First-principles data

graphite(0001), one impact of a neutral 14 eV Ar atom, incident at 60° from the normal, on a line that passes 1.62 Å from C at the top and 0.99 Å from C at the top, slab at 0 K, at the moment of the greatest force on the projectile / r2SCAN+rVV10 on r2SCAN geometries (remark: not checked against measurements; one trajectory, not a mean) / potential energy (relative to the slab at rest and the projectile far away): 2.34 eV
Si(100)-(2×1):Cl with one Cl per dimer Si atom, one impact of a neutral 50 eV Ar atom, incident along the normal, on a line that passes 0.51 Å from Cl 1.9 Å above the top and 0.27 Å from Si at the top, slab at 0 K, at the moment of the greatest force on the projectile / RPBE on r2SCAN geometries (remark: not checked against measurements; one trajectory, not a mean) / potential energy (relative to the slab at rest and the projectile far away): 22.85 eV
bare Pt(111), one impact of a neutral 14.3 eV Xe atom, incident at 45° from the normal, on a line that passes 1.71 Å from Pt at the top and 0.47 Å from Pt at the top, slab at 0 K, at the moment of the greatest force on the projectile / r2SCAN meta-GGA (remark: not checked against measurements; one trajectory, not a mean) / potential energy (relative to the slab at rest and the projectile far away): 4.88 eV
clean W(100), one impact of a neutral 8 eV He atom, incident along the normal, on a line that passes 1.87 Å from W at the top and 1.94 Å from W at the top, slab at 0 K, at the moment of the greatest force on the projectile / r2SCAN+rVV10 on r2SCAN geometries (remark: not checked against measurements; one trajectory, not a mean) / potential energy (relative to the slab at rest and the projectile far away): 7.50 eV
bare (-111)-oriented monoclinic HfO<sub>2</sub> surface, one impact of a neutral 5 eV Cl atom, incident along the normal, aimed at a point 0.1 Å from the highest Hf atom, on a line that passes 1.69 Å from O at the top and 0.10 Å from Hf 0.9 Å below the top, slab at 0 K, at the moment of the greatest force on the projectile / r2SCAN meta-GGA (remark: not checked against measurements; one trajectory, not a mean) / potential energy (relative to the slab at rest and the projectile far away): 3.99 eV
SiO<sub>2</sub> (amorphous, 1.4 free OH/nm²), one impact of a neutral 50 eV Ar atom, incident at 75° from the normal, on a line that passes 1.57 Å from O 0.6 Å below the top and 1.87 Å from O 0.4 Å below the top, slab at 0 K, at the moment of the greatest force on the projectile / PBEsol on r2SCAN geometries (remark: not checked against measurements; one trajectory, not a mean; a learned potential made the glass) / potential energy (relative to the slab at rest and the projectile far away): 4.97 eV